We ran r²SCAN on a copper-on-manganese substitution (CuMn) in Cs2MnTe2 [C2/c] (1 of 6 replaced) and found that its cell length a is 10.70 Å, its lattice parameter b is 15.39 Å, its c is 7.172 Å, its average of the 4 shortest interatomic distances from the doping site is 2.677 Å and its volumetric strain based on volume per atom is -0.842 %.